Calculated properties

[DFT (r2SCAN)] cadmium(II) telluride (F-43m), (1 0 0) surface, 19.7 Å slab, relaxed in the 1×1 cell, cut between atomic planes 1.64 Å apart, with Te outermost on one side and Cd on the other, on the side cut with Te outermost, for the Cd atom 1.59 Å below the outermost atom (remark: the clean faces are a reconstruction, which may need heat to form; may depend on the slab's thickness): outward relaxation relative to the bulk-terminated position = 0.07 Å, displacement parallel to the surface from the ideal bulk site = 0.00 Å, q_Bader = 0.57 e, closest Cd-Te contact = 2.813 Å, site-resolved magnetic moment = 0.01 μ_B
[DFT (r2SCAN)] iridium(IV) oxide (P42/mnm), (1 0 0) surface, rutile-type structure, 18.0 Å slab, relaxed in the 1×1 cell, cut between atomic planes 0.53 Å apart, with O outermost on both sides, for the outermost O atom (remark: r2SCAN probably overstates the clean faces' magnetism): outward relaxation relative to the bulk-terminated position = 0.07 Å, displacement parallel to the surface from the ideal bulk site = 0.14 Å, q_Bader = -0.79 e, closest O-Ir contact = 1.949 Å, site-resolved magnetic moment = 0.24 μ_B
[DFT (r2SCAN)] hafnium(IV) oxide (P42/nmc), (1 0 0) surface, tetragonal structure, 17.9 Å slab, relaxed in the 1×1 cell, cut between atomic planes 1.79 Å apart, with Hf and O outermost on both sides, for the O atom 1.82 Å below the outermost atom (remark: may depend on the slab's thickness): outward relaxation relative to the bulk-terminated position = 0.17 Å, displacement parallel to the surface from the ideal bulk site = 0.67 Å, q_Bader = -1.29 e, closest O-Hf contact = 2.009 Å
[DFT-PBEsol] nickel disilicide, [11-2]-oriented open step edge on the (111) face, fluorite structure, unreconstructed, terrace ending in a whole Si-Ni-Si layer, one layer high, from the vicinal (375) surface with terraces 9.5 Å wide, lowest-energy edge termination in PBEsol at midway chemical potentials, whose least coordinated atom is Si with 5 neighbours, with 1 more Si atom per period than the crystal and its terraces would have, for the Ni atom with 6 neighbours within 2.80 Å: displacement u⊥ from the bulk lattice site (normal to the vicinal plane, positive outwards) = -0.16 Å, average change from bulk in the lengths of bonds to neighboring atoms = -1.4 %, mean energy of the filled d states (EF set to zero) = -2.89 eV
[DFT (r2SCAN)] lithium metatantalate (R3c), (01-12) surface, LiNbO3-type structure, 18.7 Å slab, relaxed in the 1×1 cell, cut between atomic planes 1.03 Å apart, with Li outermost on one side and O on the other, on the side cut with Li outermost, for the O atom 0.16 Å below the outermost atom (remark: may depend on the slab's thickness): outward relaxation relative to the bulk-terminated position = 0.08 Å, displacement parallel to the surface from the ideal bulk site = 0.04 Å, q_Bader = -1.28 e, closest O-Ta contact = 1.836 Å
[DFT (r2SCAN)] KTaO3 (Pm-3m), (100) surface, cubic perovskite structure, 16.0 Å slab, relaxed in the 1×1 cell, cut between atomic planes 2.00 Å apart, with K and O outermost on one side and Ta and O on the other, on the side cut with K and O outermost, for the O atom 2.18 Å below the outermost atom (remark: may depend on the slab's thickness): outward relaxation relative to the bulk-terminated position = -0.02 Å, displacement parallel to the surface from the ideal bulk site = 0.00 Å, q_Bader = -1.27 e, closest O-Ta contact = 2.003 Å
[DFT (r2SCAN)] PtSi (Pnma), (100) surface, MnP-type structure, axes b < a < c, 16.8 Å slab, relaxed in the 1×1 cell, cut between atomic planes 0.81 Å apart, with Si outermost on both sides, for the Si atom 1.82 Å below the outermost atom (remark: in r2SCAN the structure is unstable, or nearly so, even before it's strained): outward relaxation relative to the bulk-terminated position = 0.12 Å, displacement parallel to the surface from the ideal bulk site = 0.07 Å, q_Bader = 1.58 e, closest Si-Pt contact = 2.34 Å
[DFT (r2SCAN)] gallium sesquioxide (R-3c), (0001) surface, corundum-type structure, 17.9 Å slab, relaxed in the 1×1 cell, cut between atomic planes 0.60 Å apart, with Ga outermost on both sides, for the O atom 2.34 Å below the outermost atom: outward relaxation relative to the bulk-terminated position = 0.02 Å, displacement parallel to the surface from the ideal bulk site = 0.03 Å, q_Bader = -1.34 e, closest O-Ga contact = 1.937 Å